First-principles data

When W2B3 [Cmcm] (on the lattice of Cr2B3) is calculated with r²SCAN, the Debye temperature Θ_D from the average sound velocity is 752.0 K.

We ran HSE on MoCoGaC [P63mc] and found that its Debye temperature Θ_D from the average sound velocity is 517.3 K.

When Al2SSeTe [Cm] (lattice parameters set to Ga2SSeTe values) is calculated with GGA-PBEsol, the Debye temperature Θ_D from the average sound velocity is 246.2 K.

We ran GGA-PBEsol on Lu6Se5 [C2/m] (lattice parameters set to Sc6Se5 values) and found that its Debye temperature Θ_D from the average sound velocity is 250.4 K.

When ScW5 [C2/m] is calculated with GGA-PBEsol, the Debye temperature Θ_D from the average sound velocity is 341.7 K.

When FePTe [P21/c] is calculated with GGA-PBEsol, the Debye temperature Θ_D from the average sound velocity is 513.1 K.

We ran r²SCAN on ordered SrCuCrTe0.5S2.5 [Pm] and found that its Debye temperature Θ_D from the average sound velocity is 325.4 K.

We ran GGA-PBEsol on SrPdBr6 [R-3] and found that its Debye temperature Θ_D from the average sound velocity is 139.8 K.

When VRh [Pmma] (on the lattice of TaRh) is calculated with GGA-PBEsol, the Debye temperature Θ_D from the average sound velocity is 332.1 K.

We ran r²SCAN on Sc6Ru3Pd2 [Immm] and found that its Debye temperature Θ_D from the average sound velocity is 327.7 K.

We ran GGA-PBEsol on AgZn2ScSe4 [Pm] and found that its Debye temperature Θ_D from the average sound velocity is 184.2 K.

We ran r²SCAN on D0a MoNi3 and found that its Debye temperature Θ_D from the average sound velocity is 468.6 K.

We ran PET-OMat-S (machine-learned potential) on WCrCo6 [Pmm2] and found that its Debye temperature Θ_D from the average sound velocity is 499.1 K.

We ran GGA-PBEsol on RbRhS2 [R3m] and found that its Debye temperature Θ_D from the average sound velocity is 325.3 K.

We ran r²SCAN on TiNb3Ga4 [Pmm2] and found that its Debye temperature Θ_D from the average sound velocity is 398.4 K.

When NaLaZr2O6 [Pmn21] is calculated with MACE-MPA-0 (machine-learned potential), the Debye temperature Θ_D from the average sound velocity is 500.3 K.

When AuAlTe2 [I-42d] is calculated with LDA, the Debye temperature Θ_D from the average sound velocity is 178.8 K.

When Sc6ZrSnO2 [Cm] is calculated with GGA-PBEsol, the Debye temperature Θ_D from the average sound velocity is 381.1 K.

When ordered Sn0.1Ge0.3Si0.6 [Imm2] is calculated with GGA-PBEsol, the Debye temperature Θ_D from the average sound velocity is 423.4 K.

When LaBi2 [Cmmm] is calculated with SevenNet-l3i5 (machine-learned potential), the Debye temperature Θ_D from the average sound velocity is 131.2 K.

When Zr2Ta2C3 [C2/m] is calculated with GGA-PBEsol, the Debye temperature Θ_D from the average sound velocity is 507.4 K.

When Ni3Au2Ga2 [C2/m] (lattice parameters set to Pd3Au2Ga2 values) is calculated with GGA-PBEsol, the Debye temperature Θ_D from the average sound velocity is 145.7 K.

When CaSnS2 [P4/nmm] (starting structure Pmn2_1) is calculated with GGA-PBEsol, the Debye temperature Θ_D from the average sound velocity is 329.2 K.

When Ru2BC3 [Fmm2] is calculated with r²SCAN, the Debye temperature Θ_D from the average sound velocity is 640.2 K.

When Ag2ZnS2 [P21/c] is calculated with GGA-PBEsol, the Debye temperature Θ_D from the average sound velocity is 156.3 K and the hole effective mass m_h* harmonically averaged over directions is 0.754 m_0.

When Ag2MgCl2Br2 [Cmmm] is calculated with vdW-DF2, the Debye temperature Θ_D from the average sound velocity is 158.4 K.

When CdZrN2 [P3m1] is calculated with GGA-PBEsol, the Debye temperature Θ_D from the average sound velocity is 403.0 K.

We ran r²SCAN on HfZr2Pt4Ge4 [Immm] and found that its Debye temperature Θ_D from the average sound velocity is 306.3 K.

When SrCaRu2O6 [C2/m] is calculated with r²SCAN, the Debye temperature Θ_D from the average sound velocity is 568.5 K.

When cubic RbMnCl3 is calculated with GGA-PBEsol, the Debye temperature Θ_D from the average sound velocity is 275.3 K.

We ran GGA-PBEsol on CaPbTe2 [P4/mmm] and found that its Debye temperature Θ_D from the average sound velocity is 201.0 K.

When CdZn2SeTe2 [P3m1] is calculated with r²SCAN, the Debye temperature Θ_D from the average sound velocity is 210.2 K.